Relaxed structures from a DFT study of CH3 adsorbed on Ir(211) precovered with 1.6 (EtCp) per nm²

They can include metastable forms and reference structures, such as a clean host or a free molecule. Learned potentials proposed many of the starting structures, and made any amorphous part.

A slab (C22H30Ir120), relaxed in rev-vdW-DF2 with the first 60 atoms held:
172
Lattice="13.643 0 0 -2.7286 13.3674 0 0 0 25" pbc="T T F"
Ir 6.822 0 6
Ir -0.273 1.337 6
Ir 6.276 2.674 6
Ir -0.819 4.01 6
Ir 5.73 5.347 6
Ir -1.364 6.684 6
Ir 5.184 8.02 6
Ir -1.91 9.357 6
Ir 4.639 10.694 6
Ir -2.456 12.031 6
Ir 2.183 0.446 6.788
Ir 8.732 1.782 6.788
Ir 1.637 3.119 6.788
Ir 8.186 4.456 6.788
Ir 1.091 5.792 6.788
Ir 7.64 7.129 6.788
Ir 0.546 8.466 6.788
Ir 7.094 9.803 6.788
Ir 0 11.139 6.788
Ir 6.549 12.476 6.788
Ir 11.187 0.891 7.575
Ir 4.093 2.228 7.575
Ir 10.642 3.565 7.575
Ir 3.547 4.901 7.575
Ir 10.096 6.238 7.575
Ir 3.002 7.575 7.575
Ir 9.55 8.912 7.575
Ir 2.456 10.248 7.575
Ir 9.004 11.585 7.575
Ir 1.91 12.922 7.575
Ir 0 0 8.363
Ir 6.549 1.337 8.363
Ir -0.546 2.674 8.363
Ir 6.003 4.01 8.363
Ir -1.091 5.347 8.363
Ir 5.457 6.684 8.363
Ir -1.637 8.02 8.363
Ir 4.912 9.357 8.363
Ir -2.183 10.694 8.363
Ir 4.366 12.031 8.363
Ir 9.004 0.446 9.151
Ir 1.91 1.782 9.151
Ir 8.459 3.119 9.151
Ir 1.364 4.456 9.151
Ir 7.913 5.792 9.151
Ir 0.819 7.129 9.151
Ir 7.367 8.466 9.151
Ir 0.273 9.803 9.151
Ir 6.822 11.139 9.151
Ir -0.273 12.476 9.151
Ir 4.366 0.891 9.938
Ir 10.914 2.228 9.938
Ir 3.82 3.565 9.938
Ir 10.369 4.901 9.938
Ir 3.274 6.238 9.938
Ir 9.823 7.575 9.938
Ir 2.729 8.912 9.938
Ir 9.277 10.248 9.938
Ir 2.183 11.585 9.938
Ir 8.732 12.922 9.938
Ir 6.791 0.003 10.71
Ir 13.342 1.334 10.72
Ir 6.249 2.668 10.717
Ir 12.806 4.005 10.717
Ir 5.703 5.348 10.73
Ir 12.257 6.676 10.723
Ir 5.165 8.011 10.723
Ir 11.705 9.352 10.724
Ir 4.614 10.681 10.726
Ir 11.158 12.024 10.72
Ir 8.699 1.776 11.448
Ir 8.161 4.459 11.45
Ir -0.02 11.129 11.445
Ir 2.149 0.444 11.454
Ir 1.611 3.128 11.479
Ir 1.069 5.78 11.482
Ir 7.621 7.135 11.48
Ir 0.531 8.454 11.453
Ir 7.073 9.784 11.484
Ir 6.518 12.46 11.46
Ir 11.185 0.908 12.283
Ir 4.097 2.244 12.274
Ir 10.645 3.58 12.268
Ir 3.549 4.909 12.286
Ir 10.111 6.253 12.294
Ir 3.014 7.576 12.33
Ir 9.553 8.899 12.288
Ir 2.465 10.244 12.297
Ir 9.015 11.572 12.287
Ir 1.911 12.901 12.276
Ir -0.541 2.675 13.116
Ir 6.001 4.009 13.126
Ir -1.092 5.356 13.123
Ir 5.47 6.682 13.138
Ir -1.633 8.025 13.13
Ir 4.915 9.346 13.106
Ir -2.18 10.693 13.131
Ir 4.356 12.045 13.095
Ir 10.907 13.355 13.135
Ir 6.539 1.335 13.152
Ir 0.218 9.8 13.747
Ir 8.967 0.441 13.769
Ir 1.877 1.743 13.756
Ir 8.402 3.092 13.766
Ir 7.902 5.743 13.761
Ir 0.788 7.15 13.766
Ir 6.785 11.162 13.777
Ir -0.305 12.472 13.768
Ir 1.31 4.436 13.906
Ir 7.316 8.466 13.921
Ir 4.262 0.865 14.486
Ir 10.848 2.186 14.53
Ir 10.274 4.814 14.543
Ir 8.627 12.932 14.501
Ir 3.741 3.5 14.554
Ir 3.194 6.225 14.568
Ir 9.749 7.51 14.561
Ir 2.666 8.931 14.591
Ir 9.211 10.268 14.558
Ir 2.088 11.612 14.601
H 5.684 11.064 15.826
C 1.5 4.45 16.082
C 7.54 8.528 16.101
H 6.638 3.896 16.192
H -1.014 7.513 16.215
C 10.803 3.77 16.284
H 10.982 2.596 16.357
C 2.588 3.457 16.371
C 2.138 5.775 16.382
C 8.585 7.492 16.376
C 8.24 9.826 16.404
H 7.671 0.003 16.475
H 0.502 4.252 16.492
H 6.534 8.366 16.513
C 1.892 9.403 16.549
C 1.448 10.827 16.546
C 3.341 9.417 16.615
C 9.637 9.571 16.641
H 2.358 2.446 16.714
C 3.828 4.132 16.678
H 11.742 4.169 16.696
C 3.541 5.586 16.654
H 8.32 6.487 16.711
C 9.856 8.109 16.679
C 3.774 10.802 16.683
C 2.621 11.653 16.717
H 1.548 6.611 16.754
H 7.722 10.692 16.81
H 0.442 11.128 16.834
C 5.174 11.237 16.824
H 9.965 3.873 16.993
H 1.262 8.619 16.964
H 3.968 8.604 16.984
H 10.315 10.273 17.13
H 2.636 12.679 17.08
C 6.326 4.125 17.223
H 4.172 6.299 17.19
C -1.296 7.884 17.214
H -1.179 8.98 17.2
C 5.381 12.692 17.226
H 6.337 5.221 17.337
H 6.454 12.928 17.283
H 4.952 2.456 17.364
C 4.94 3.549 17.51
H 10.808 6.388 17.501
H 5.688 10.544 17.513
C 10.913 7.483 17.55
H 7.073 3.706 17.916
H -0.598 7.474 17.961
H 4.926 12.91 18.205
H 4.683 3.725 18.574
H 10.689 7.776 18.596

A slab (C22H30Ir120), relaxed in rev-vdW-DF2 with the first 60 atoms held:
172
Lattice="13.643 0 0 -2.7286 13.3674 0 0 0 25" pbc="T T F"
Ir 6.822 0 6
Ir -0.273 1.337 6
Ir 6.276 2.674 6
Ir -0.819 4.01 6
Ir 5.73 5.347 6
Ir -1.364 6.684 6
Ir 5.184 8.02 6
Ir -1.91 9.357 6
Ir 4.639 10.694 6
Ir -2.456 12.031 6
Ir 2.183 0.446 6.788
Ir 8.732 1.782 6.788
Ir 1.637 3.119 6.788
Ir 8.186 4.456 6.788
Ir 1.091 5.792 6.788
Ir 7.64 7.129 6.788
Ir 0.546 8.466 6.788
Ir 7.094 9.803 6.788
Ir 0 11.139 6.788
Ir 6.549 12.476 6.788
Ir 11.187 0.891 7.575
Ir 4.093 2.228 7.575
Ir 10.642 3.565 7.575
Ir 3.547 4.901 7.575
Ir 10.096 6.238 7.575
Ir 3.002 7.575 7.575
Ir 9.55 8.912 7.575
Ir 2.456 10.248 7.575
Ir 9.004 11.585 7.575
Ir 1.91 12.922 7.575
Ir 0 0 8.363
Ir 6.549 1.337 8.363
Ir -0.546 2.674 8.363
Ir 6.003 4.01 8.363
Ir -1.091 5.347 8.363
Ir 5.457 6.684 8.363
Ir -1.637 8.02 8.363
Ir 4.912 9.357 8.363
Ir -2.183 10.694 8.363
Ir 4.366 12.031 8.363
Ir 9.004 0.446 9.151
Ir 1.91 1.782 9.151
Ir 8.459 3.119 9.151
Ir 1.364 4.456 9.151
Ir 7.913 5.792 9.151
Ir 0.819 7.129 9.151
Ir 7.367 8.466 9.151
Ir 0.273 9.803 9.151
Ir 6.822 11.139 9.151
Ir -0.273 12.476 9.151
Ir 4.366 0.891 9.938
Ir 10.914 2.228 9.938
Ir 3.82 3.565 9.938
Ir 10.369 4.901 9.938
Ir 3.274 6.238 9.938
Ir 9.823 7.575 9.938
Ir 2.729 8.912 9.938
Ir 9.277 10.248 9.938
Ir 2.183 11.585 9.938
Ir 8.732 12.922 9.938
Ir 13.341 1.34 10.712
Ir 6.248 2.671 10.721
Ir 12.799 4.005 10.719
Ir 5.709 5.345 10.72
Ir 12.251 6.686 10.732
Ir 5.165 8.012 10.721
Ir 11.712 9.348 10.724
Ir 4.612 10.689 10.724
Ir 11.161 12.018 10.726
Ir 4.067 13.359 10.717
Ir 1.606 3.114 11.449
Ir 6.529 12.467 11.446
Ir 2.15 0.43 11.463
Ir 8.699 1.781 11.453
Ir 8.154 4.462 11.48
Ir 1.062 5.794 11.453
Ir 7.621 7.118 11.479
Ir 0.523 8.473 11.478
Ir 7.08 9.791 11.453
Ir -0.025 11.122 11.484
Ir 11.19 0.873 12.278
Ir 4.103 2.223 12.261
Ir 10.646 3.582 12.275
Ir 3.557 4.908 12.264
Ir 10.095 6.244 12.287
Ir 3.008 7.592 12.278
Ir 9.559 8.913 12.33
Ir 2.457 10.246 12.284
Ir 9.012 11.582 12.298
Ir 1.92 12.899 12.281
Ir 13.634 0.015 13.091
Ir 6.541 1.323 13.137
Ir 13.092 2.676 13.146
Ir 5.984 4.006 13.123
Ir -1.091 5.343 13.122
Ir 5.456 6.69 13.14
Ir -1.63 8.019 13.141
Ir 4.91 9.361 13.129
Ir -2.182 10.686 13.108
Ir 4.368 12.03 13.133
Ir 6.765 11.137 13.748
Ir 8.973 0.442 13.768
Ir 1.89 1.793 13.782
Ir 8.423 3.077 13.757
Ir 1.347 4.437 13.783
Ir 0.794 7.088 13.757
Ir 7.331 8.486 13.764
Ir -0.315 12.5 13.778
Ir 7.852 5.774 13.9
Ir 0.222 9.804 13.918
Ir 4.268 0.888 14.491
Ir 10.808 2.203 14.487
Ir 3.179 6.199 14.49
Ir 3.719 3.545 14.552
Ir 10.283 4.836 14.555
Ir 9.735 7.56 14.568
Ir 2.652 8.845 14.555
Ir 9.213 10.268 14.591
Ir 2.114 11.609 14.561
Ir 8.637 12.95 14.602
H -1.41 12.398 15.82
C 8.034 5.782 16.078
C 0.445 9.861 16.1
H -0.479 5.287 16.196
H 5.548 8.947 16.21
C 9.122 4.792 16.369
C 8.668 7.107 16.378
C 1.486 8.819 16.37
C 1.153 11.154 16.408
H 0.587 1.338 16.482
C 4.515 3.738 16.472
H 7.032 5.583 16.479
H -0.561 9.703 16.511
C 8.44 10.742 16.55
C 7.998 12.167 16.547
H 5.423 3.125 16.571
C 9.888 10.753 16.616
C 2.548 10.891 16.642
H 8.895 3.779 16.71
H 4.758 4.791 16.69
C 10.36 5.468 16.68
C 10.07 6.921 16.657
H 1.216 7.813 16.698
H 8.076 7.944 16.745
C 2.761 9.427 16.671
C 10.325 12.137 16.681
C 9.173 12.991 16.715
H 0.639 12.02 16.822
H 6.993 12.47 16.836
C -1.917 12.569 16.82
H 10.514 9.939 16.985
H 7.808 9.959 16.966
H 11.919 0.649 17.08
H 3.232 11.587 17.13
C 1.023 0.654 17.229
H 3.745 3.388 17.178
C -0.788 5.484 17.234
H 10.697 7.635 17.195
C 5.248 9.234 17.231
H 2.097 0.885 17.287
H 11.501 3.795 17.349
H 5.343 10.329 17.308
H -0.789 6.577 17.379
H 3.747 7.682 17.396
C 11.475 4.886 17.509
C 3.821 8.776 17.52
H -1.403 11.87 17.505
H -0.033 5.053 17.909
H 5.948 8.781 17.951
H 0.571 0.869 18.209
H 11.212 5.044 18.575
H 3.575 8.992 18.579

A slab (C22H30Ir120), relaxed in rev-vdW-DF2 with the first 60 atoms held:
172
Lattice="13.643 0 0 -2.7286 13.3674 0 0 0 25" pbc="T T F"
Ir 6.822 0 6
Ir -0.273 1.337 6
Ir 6.276 2.674 6
Ir -0.819 4.01 6
Ir 5.73 5.347 6
Ir -1.364 6.684 6
Ir 5.184 8.02 6
Ir -1.91 9.357 6
Ir 4.639 10.694 6
Ir -2.456 12.031 6
Ir 2.183 0.446 6.788
Ir 8.732 1.782 6.788
Ir 1.637 3.119 6.788
Ir 8.186 4.456 6.788
Ir 1.091 5.792 6.788
Ir 7.64 7.129 6.788
Ir 0.546 8.466 6.788
Ir 7.094 9.803 6.788
Ir 0 11.139 6.788
Ir 6.549 12.476 6.788
Ir 11.187 0.891 7.575
Ir 4.093 2.228 7.575
Ir 10.642 3.565 7.575
Ir 3.547 4.901 7.575
Ir 10.096 6.238 7.575
Ir 3.002 7.575 7.575
Ir 9.55 8.912 7.575
Ir 2.456 10.248 7.575
Ir 9.004 11.585 7.575
Ir 1.91 12.922 7.575
Ir 0 0 8.363
Ir 6.549 1.337 8.363
Ir -0.546 2.674 8.363
Ir 6.003 4.01 8.363
Ir -1.091 5.347 8.363
Ir 5.457 6.684 8.363
Ir -1.637 8.02 8.363
Ir 4.912 9.357 8.363
Ir -2.183 10.694 8.363
Ir 4.366 12.031 8.363
Ir 9.004 0.446 9.151
Ir 1.91 1.782 9.151
Ir 8.459 3.119 9.151
Ir 1.364 4.456 9.151
Ir 7.913 5.792 9.151
Ir 0.819 7.129 9.151
Ir 7.367 8.466 9.151
Ir 0.273 9.803 9.151
Ir 6.822 11.139 9.151
Ir -0.273 12.476 9.151
Ir 4.366 0.891 9.938
Ir 10.914 2.228 9.938
Ir 3.82 3.565 9.938
Ir 10.369 4.901 9.938
Ir 3.274 6.238 9.938
Ir 9.823 7.575 9.938
Ir 2.729 8.912 9.938
Ir 9.277 10.248 9.938
Ir 2.183 11.585 9.938
Ir 8.732 12.922 9.938
Ir 6.791 0.002 10.711
Ir 13.344 1.335 10.718
Ir 6.25 2.667 10.717
Ir 12.805 4.008 10.716
Ir 5.704 5.349 10.731
Ir 12.258 6.675 10.723
Ir 5.166 8.011 10.723
Ir 11.704 9.353 10.724
Ir 4.612 10.682 10.726
Ir 11.159 12.02 10.719
Ir 8.7 1.775 11.449
Ir -0.02 11.129 11.446
Ir 2.151 0.445 11.454
Ir 1.605 3.127 11.479
Ir 8.158 4.456 11.453
Ir 1.071 5.78 11.48
Ir 7.621 7.136 11.48
Ir 0.531 8.453 11.452
Ir 7.073 9.786 11.484
Ir 6.518 12.458 11.463
Ir 11.188 0.89 12.266
Ir 4.098 2.245 12.274
Ir 10.653 3.569 12.251
Ir 3.549 4.909 12.287
Ir 10.107 6.247 12.282
Ir 3.014 7.576 12.33
Ir 9.548 8.918 12.288
Ir 2.462 10.243 12.296
Ir 9.008 11.584 12.322
Ir 1.912 12.902 12.277
Ir 13.087 2.676 13.122
Ir 6.005 4.004 13.122
Ir -1.093 5.351 13.139
Ir 5.468 6.68 13.138
Ir -1.638 8.024 13.128
Ir 4.915 9.347 13.109
Ir -2.178 10.694 13.135
Ir 4.356 12.042 13.098
Ir -2.722 13.359 13.114
Ir 6.541 1.338 13.151
Ir 0.216 9.799 13.748
Ir 8.95 0.443 13.771
Ir 1.88 1.743 13.757
Ir 8.439 3.094 13.777
Ir 7.898 5.744 13.759
Ir 0.783 7.149 13.762
Ir 6.777 11.156 13.778
Ir -0.301 12.474 13.769
Ir 1.308 4.436 13.899
Ir 7.319 8.458 13.919
Ir 4.263 0.867 14.487
Ir 10.816 2.201 14.549
Ir 10.284 4.825 14.499
Ir 8.664 12.931 14.526
Ir 3.738 3.501 14.557
Ir 3.187 6.223 14.568
Ir 9.751 7.499 14.55
Ir 2.663 8.928 14.591
Ir 9.212 10.256 14.569
Ir 2.089 11.61 14.599
H 5.684 11.034 15.826
C 1.486 4.447 16.076
C 7.542 8.501 16.099
H 6.618 3.978 16.209
H -0.997 7.593 16.212
H 11.619 0.01 16.334
C 11.466 1.188 16.259
C 2.575 3.458 16.37
C 2.118 5.773 16.376
C 8.583 7.458 16.365
C 8.249 9.793 16.412
H 0.48 4.25 16.472
H 6.536 8.34 16.511
C 1.878 9.402 16.546
C 1.448 10.83 16.543
H 4.996 13.339 16.491
H 12.446 1.57 16.583
C 3.325 9.4 16.622
C 9.644 9.529 16.647
H 2.349 2.445 16.711
C 3.811 4.136 16.682
C 3.52 5.589 16.657
H 8.314 6.45 16.688
H 1.525 6.609 16.742
C 9.858 8.065 16.671
C 3.773 10.779 16.687
C 2.63 11.644 16.713
H 7.734 10.658 16.826
H 0.445 11.141 16.833
C 5.177 11.198 16.828
H 10.688 1.334 17.025
H 1.236 8.623 16.955
H 3.942 8.58 16.993
H 10.328 10.223 17.138
H 2.656 12.67 17.075
C 6.303 4.167 17.246
H 4.146 6.303 17.196
C -1.299 7.875 17.234
C 5.397 12.645 17.248
H 4.96 2.467 17.349
H -1.208 8.97 17.314
H 6.472 12.854 17.345
H 6.293 5.258 17.399
H 10.846 6.318 17.388
C 4.927 3.558 17.513
C 10.918 7.412 17.518
H 5.688 10.492 17.507
H 7.059 3.738 17.921
H -0.6 7.421 17.954
H 4.918 12.864 18.215
H 4.658 3.711 18.579
H 10.669 7.622 18.578
